{"compound": "the reaction MoHCp2* → MoCp2* + H* on Mo(110)", "method": "harmonic transition-state theory on RPBE//rev-vdW-DF2", "lg(k_fwd/s⁻¹) at 200 °C": 11.9, "lg(k_fwd/s⁻¹) at 300 °C": 12.1, "lg(k_fwd/s⁻¹) at 400 °C": 12.2, "lg(k_rev/s⁻¹) at 300 °C, site-normalised, unit coverages": 11.0}
{"compound": "amorphous-phase In₂O₃", "system": "H atom (neighbours In at 1.84 Å (which has 5 O), In at 2.20 Å (3 O); nearest O at 2.62 and 2.73 Å) at an O vacancy holding two H (charge 0; as two H on metals; the missing O was bonded to 4 In; nearest metals In at 2.0 Å, In at 2.1 Å, In at 2.9 Å, In at 3.2 Å and In at 3.6 Å)", "method": "HSE06 on r²SCAN geometries", "remark": "such values missed their lab check, which had only other elements; a learned potential made the glass; the structure isn't a minimum in HSE06", "²H quadrupole coupling constant C_Q [MHz]": 0.046, "electric field gradient asymmetry parameter": 0.26}
{"compound": "the aqueous conversion of [Ta(NO3)(OH)4(H2O)] (distorted octahedral, singlet, ligand bound by 1 O) to [Ta(NO3)(OH)4(H2O)] (pentagonal bipyramidal, singlet, ligand bound by 2 O)", "system": "ligand, in any protonation state: nitrate", "method": "ωB97M-V/SMD//B3LYP-D4 with no outer waters", "remark": "not checked against measurements", "ΔG° at 25 °C [kJ mol⁻¹]": -2.2}
{"compound": "TiO₂ in its rutile form", "system": "(110) film strained 50% of the way to the lattice of IrO2, space group Cmm2, the ideal rutile cell's axes a ≤ b", "method": "r²SCAN+rVV10", "remark": "this method missed its lab check; the cell is polar, so this may be a frozen ferroelectric's response; r2SCAN+rVV10 missed a lab check of how strain shifts anatase's soft mode; undoped rutile TiO2 comes out much too soft", "frequency of the a-polarised soft phonon [cm⁻¹]": 130, "polar soft-mode frequency ωSM along b [cm⁻¹]": 130, "wavenumber of the soft transverse optical phonon polarised along c [cm⁻¹]": 157, "ratio of the soft-mode dielectric strength to the ionic permittivity along a": 0.53, "relative contribution of the soft mode to the lattice dielectric constant along b": 0.53, "relative contribution of the soft mode to the lattice dielectric constant along c": 0.97}
{"compound": "*AlHCl2 → *AlCl2 + *H on the Al/Co-terminated CoAl(110) facet", "method": "r²SCAN+rVV10//rev-vdW-DF2", "remark": "the same calculation in rev-vdW-DF2 missed its lab check; the slab's lower magnetic state isn't used", "energy barrier for the surface reaction from the adsorbed initial state [eV]": 0.04, "ETS relative to the gas-phase reactant [eV]": -3.01}
{"compound": "corundum (alumina)", "system": "vacant oxygen site adjacent to a vacant oxygen site, charge +2, atom: Al with 4 O at 1.82 to 1.96 Å, 1.9 Å from the defect", "method": "r²SCAN", "remark": "the vacancy's electrons may be shared out unevenly", "ground-state Bader charge of Al [e]": 1.79, "change in Al Bader charge relative to the perfect crystal [e]": -0.72}
{"compound": "amorphous SiO₂ with 4.1×10¹⁴ OH/cm²", "system": "reaction O-[C5H13O2Si]* + RuCp2 → O-Ru(C5H5)* + [C5H13O2Si]C5H5 (RuCp2 = bis(cyclopentadienyl)ruthenium) at a full inhibitor layer of trimethoxy(propyl)silane (bound by Si(nPr)(OMe)3 + H* → SiC5H13O2* + CH4O; 2.8 per nm²), 1.45 nm² supercell", "method": "ωB97M-V//r²SCAN+rVV10", "remark": "not checked against measurements; from a constrained structure, not a true saddle; one patch of a glass that a learned potential made; the slab has a lower form", "ETS − E(separated reactants) [eV]": 4.75, "activation barrier from the adsorbed state [eV]": 5.32}
{"compound": "beta-silicon carbide", "system": "gallium at the carbon position, charge state +2, 3 unpaired electrons", "method": "PBEsol (partly with r²SCAN force constants) + T-matrix", "remark": "not checked against measurements; the defect's scattering is probably a little low; a weak resonance can come from the cell's size; leaves out scattering by the defect's spin or reorientation; from a small supercell, whose images affect the defect strongly", "phonon frequency at the scattering resonance [THz]": 3.9}
{"compound": "gas-phase dissociation InH2(NMe3)⁺ → InH(NMe3) + H⁺", "method": "ωB97M-V//ωB97X-D3(BJ)", "remark": "not checked against measurements", "E_diss at 0 K [eV]": 9.76}
{"compound": "Ca in place of Ba at the 180° domain wall on (100) in tetragonal BaTiO3", "system": "with a and b clamped to SrTiO3, charge 0, defect at (0, 0, 0) of the non-polar parent's cell, one defect per 65 Å² of wall, wall moving held flat", "method": "PBEsol on r²SCAN+rVV10 geometries", "remark": "not checked against measurements", "DW migration barrier, defect-free, same wall area [eV]": 0.307}
{"compound": "[In(H₂O)₆]3+ + Cl- = [InCl(H₂O)₅]2+ + H₂O (aqueous)", "method": "ωB97M-V/SMD//B3LYP-D4 with no outer waters", "remark": "this method missed its lab check; the method's mean absolute error on like measurements is 8.1 log units", "log K for binding at 25 °C": 14.0, "standard Gibbs energy of reaction (ΔrG°) at 25 °C [kJ mol⁻¹]": -79.8}
{"compound": "gaseous RuHCl3⁻", "system": "doublet, anion of: trichlorohydridoruthenium", "method": "r²SCAN-D4//ωB97X-D3(BJ)", "remark": "a ground state's spin is unsure", "Eel(quartet) − Eel(doublet) [eV]": -0.09}
{"compound": "dissociative (e,2e) reaction of gas-phase TaFCl₄ leading to neutral TaCl₄ and the F⁺ ion", "method": "ωB97M-V//ωB97X-D3(BJ)", "remark": "not checked against measurements", "thermochemical reaction threshold ΔE(0 K) [eV]": 22.70}
{"compound": "individual Ga atom on a free-standing 1H-MoS₂ membrane with a defect cut from its upper face by removing one Mo and three S atoms bonded to it", "method": "rev-vdW-DF2 on r²SCAN+rVV10 geometries", "remark": "not checked against measurements; leaving the opening costs more", "permeation barrier across the sheet, referenced to the lowest-energy site [eV]": 0.52}
{"compound": "amorphous In-Zn oxide (In:Zn = 1:1)", "system": "In atom (bonded to 5 O; 3.14 Å from the defect) at an O vacancy holding one H (charge +1; as H on metal; the missing O was bonded to 2 In and 1 Zn; nearest metals In at 2.0 Å, Zn at 2.1 Å, In at 2.2 Å, In at 3.1 Å and Zn at 3.7 Å)", "method": "HSE06 on r²SCAN geometries", "remark": "such values missed their lab check, which had only other elements; a learned potential made the glass", "nuclear quadrupole interaction constant C_Q(¹¹⁵In) [MHz]": -250}
{"compound": "amorphous InGa₃Zn₂O₈ with an amorphous Al₂O₃ overlayer", "system": "O vacancy with added 2 H (charge +2; 0.9 Å into the amorphous InGa3Zn2O8 from the interface; nearest its centre are O at 1.7 Å, H at 1.8 Å and O at 1.8 Å) in a stack", "method": "PBEsol on HSE06 geometries", "remark": "atoms' shifts narrowly missed their lab check; one small model of the interface; includes a wider rearrangement of the stack", "initial-state Ga 2p XPS shift produced by the defect at a single atomic site 4.8 Å from its center [eV]": 0.35}
{"compound": "C₂H₆ on the Si-terminated (111) surface of C54-phase TiSi₂", "method": "detailed balance with unit sticking on rev-vdW-DF2", "remark": "this method missed its lab check on binding energies", "log10 of the desorption rate constant in s⁻¹ at 200 °C": 11.9, "log10 of the desorption rate constant in s⁻¹ at 300 °C": 12.1, "log10 of the desorption rate constant in s⁻¹ at 400 °C": 12.3}
{"compound": "interstitial Cl in non-crystalline In-Zn oxide of metal ratio In:Zn = 1:5", "system": "charge -1, as a chloride ion, with Cl bonded to Zn at 2.45 Å, Zn at 2.46 Å, Zn at 2.51 Å, In at 2.73 Å", "method": "r²SCAN", "remark": "a learned potential made the glass", "maximum harmonic wavenumber ν̃_max of the defect atoms, host held fixed [cm⁻¹]": 277, "net Bader charge of that chlorine atom [e]": -0.69}
{"compound": "gas-phase dissociative electron attachment e⁻ + La(tBu)Cl2 → La(tBu)Cl + Cl⁻", "method": "r²SCAN-D4//ωB97X-D3(BJ)", "remark": "not checked against measurements", "thermochemical reaction threshold ΔE(0 K) [eV]": 1.77}
{"compound": "In₃AlAs₄", "space_group": "P-43m, cubic", "system": "copper at the aluminum position, ordered alloy", "method": "HSE06", "remark": "may be too deep; this method missed its lab check on levels", "E_ZPL (hole capture, initial charge -2) [eV]": 0.64, "lattice relaxation energy for hole capture by the -2 charge state [eV]": 0.12, "average vibrational quantum for hole capture by a center of charge -2 [meV]": 17, "lower limit of the Huang-Rhys parameter for hole capture at q = -2": 6.9, "classical hole capture barrier (q = -2) [eV]": 0.59, "peak emission energy Eem for hole capture at charge -2 (if radiative) [eV]": 0.52}
{"compound": "oxidative addition reaction RuCl₂(CO)₂ + Si₂H₆ → Ru(SiH₃)₂Cl₂(CO)₂ in the gas phase", "method": "ωB97X-D3(BJ)", "ΔS_act at 298 K and 1 bar (triplet PES, separated reactants as reference) [J/(mol K)]": -158.6, "ZPE term in the triplet-channel enthalpy barrier referenced to infinitely separated reactants [kJ mol⁻¹]": 2.5}
{"compound": "H/Si(110) surface, H-covered everywhere but the reaction site", "system": "reaction Si4H10(g) → Si2H5* + Si2H5* (dissociative adsorption) at two bonded surface atoms (bare Si and bare Si), 1.25 nm² surface cell", "method": "HSE06-D3(BJ)//r²SCAN+rVV10 with a ωB97M-V cluster correction", "remark": "not checked against measurements", "ΔE_ads before reaction (negative if bound) [eV]": -0.87, "reaction energy ΔE, separated reactants → product [eV]": -2.79}
{"compound": "iridium (Ir)", "space_group": "Fm-3m, cubic", "system": "carbon interstitial, supercell with 108 lattice sites", "method": "r²SCAN", "Bader charge on C [e]": -0.61, "shortest C-Ir interatomic distance [Å]": 2.03, "coordination number of C": 6, "Ω_rel [Å³]": 8.3, "average principal value of the force-dipole tensor [eV]": 19.7}
{"compound": "Cl at the [001] Σ13 (320) symmetric tilt grain boundary in fcc Cu", "system": "solute coverage of one atom per 0.69 nm²", "method": "PBEsol", "remark": "only its sign in r2SCAN was checked against measurements", "Rice-Wang embrittlement energy per solute atom, signed negative for embrittlers and positive for cohesion enhancers, solute not redistributed after cleavage [eV]": -2.42}